Simulation summary

Formula, Symmetry, System, Method, Work function Φ [eV]
orthorhombic Au2Mg, Cmcm, "(010) face, terminated by half a layer of Au, with Mg beneath", r²SCAN, 4.21
tetragonal CoGa8Y2, P4/mmm, "(100) face, terminated by 5 Ga, with Y2CoGa3 beneath", r²SCAN, 4.54
rhombohedral C2TaZr, R-3m, "(0001) face, terminated by half a layer of Zr, with C beneath", r²SCAN, 3.23
cubic CoSSb, P213, "(110) face, terminated by half a layer of S, with Co beneath", r²SCAN, 5.07
cubic GeNi2Zn3, Fd-3m, "(100) face, terminated by 4 Zn, with Zn beneath", r²SCAN, 4.20
tetragonal GeSc4Te3, I4/mmm, "(001) face, Sc-terminated, with 2 Te beneath", r²SCAN, 3.36
Y2Cu3Ga4Al, P-4m2, "(001) surface, ending in Y over Ga", r²SCAN, 2.73
monoclinic Co5Ga, C2/m, "(010) face, terminated by 2 Co, with 2 Co beneath", r²SCAN, 4.54
tetragonal V8Zn, I4/mmm, "(110) face, terminated by 3 V, with 3 V beneath", r²SCAN, 4.73
cubic CuGeRh2, Fm-3m, "(110) face, CuGeRh2-terminated, with CuGeRh2 beneath", r²SCAN, 4.85
hexagonal C2GeV4Zn, P-6m2, "(10-11) face, V-terminated, with C beneath", r²SCAN, 3.55
monoclinic CoNi3Si4, Pm, "(100) face, terminated by half a layer of Si, with Si and CoNi beneath", r²SCAN, 4.58
orthorhombic ordered TiGe0.25Si1.75, I212121, "(101) face, Ti-terminated, with Si, Si, Ti, Si, Si, Ti, Si, Si, Ti, Si, Si, Ti, Si, Si, Ti and Si beneath", r²SCAN, 3.64
hexagonal B6TaV2, P6/mmm, "(0001) face, TaV2-terminated, with 6 B beneath", r²SCAN, 4.68
orthorhombic BaGe2Ni2, Pnma, "(110) face, Ge-terminated, with Ba beneath", r²SCAN, 3.79
monoclinic Li4P2O8·4H2O, P21/c, "(001) face, terminated by H (out of OH), with O (out of OH), O, H, H, H, O, PO, LiO, O, 2 Li, O, LiO, PO, O, H, H, H, O, OH, OH and O beneath", r²SCAN, 6.58
hexagonal CoGaU, P-62m, "(10-10) face, terminated by half a layer of CoGaU, with Ga beneath", r²SCAN, 3.60
tetragonal Al3CoMn2, P4/mmm, "(100) face, Mn2Co-terminated, with 3 Al beneath", r²SCAN, 3.96
tetragonal AlPt2SrTi, I-4m2, "(001) face, terminated by half a layer of Sr, with Pt beneath", r²SCAN, 2.39
half-Heusler MnPtSn, F-43m, "(100) face, MnSn-terminated, with Pt beneath", r²SCAN, 4.10
orthorhombic Au4Ge4La3, Immm, "(121) face, Au-terminated, with Ge beneath", r²SCAN, 3.73
hexagonal Fe6Ge6Zr, P6/mmm, "(10-10) face, terminated by 2 Ge, with 4 Fe beneath", r²SCAN, 4.59
tetragonal SbSmTe, P4/nmm, "(001) face, Te-terminated, with Sm beneath", r2SCAN+rVV10, 5.60
tetragonal Al8Ni4Y, I4/mmm, "(110) face, YNi2-terminated, with 2 Al beneath", r²SCAN, 3.20